Formula  Symmetry  System  Functional  Remark  ⟨ε_∞⟩  n_avg (long-wavelength limit, mean over directions)
ordered Al₀.₂₅Ga₀.₇₅P₀.₅Sb₀.₅  C2  -  PBEsol  doubtful  13.27  3.643
Hf₂TiGeO₈  C222  in the Hf₂SnGeO₈ lattice  r2SCAN  -  4.441  2.107